First-principles data

Cd2AsPTe6 (Cm, #8) / LDA (remark: doubtful: it includes the strain energy of another functional's geometry) / energy of mixing from CdPTe3 and CdAsTe3 in the C2/m structure: 3.620 meV/atom